Calculated properties

According to r2SCAN, IrLa3 (Pnma, no. 62) has an atomic volume of 31.8 Å^3/atom.

At the r2SCAN level, ZnPtBa2 (Amm2, no. 38) shows an enthalpy of formation of -0.57 eV per atom.

At the r2SCAN+rVV10 level, Sc3Pd4Ge4 (Immm) shows an atomic volume of 16.9 Å^3/atom.

According to r2SCAN, Ga2Ca3Ge3O12 garnet has a B_0 of 148 GPa. Experimentally, Ga2Ca3Ge3O12 (Ia-3d) has a bulk modulus of 165 GPa (garnet, single crystal, from measured elastic constants, Brillouin scattering).